Crystal; Symmetry; Case; Theory; Shortest S-Ni interatomic distance [Å]; Shortest S-Si interatomic distance [Å]; Distance between the S atom and the closest Ni site of the perfect lattice [Å]
trinickel silicide; Pm-3m; point defect S_i, S at its preferred site, with 6 Ni and 2 Si in its coordination shell; r²SCAN; 1.99; 2.29; 1.32